First-principles data

gallium nitride (GaN) (space group P6_3mc), Li_i at the (10-10) IDB*, charge +1
functional: r2SCAN meta-GGA
remark: not checked against measurements
segregation energy at the lowest-energy site in the fault (negative = bound): -0.370 eV

O in place of one Al atom in the top plane of the Al-terminated NiAl(100) surface, O relaxes off the site
functional: rev-vdW-DF2
remark: this method missed its lab check on pure metals; metastable, as the impurity lies over 1 eV lower away from the site
E_seg (vs. equivalent site 5.7 Å deep, negative when this site is preferred): -2.56 eV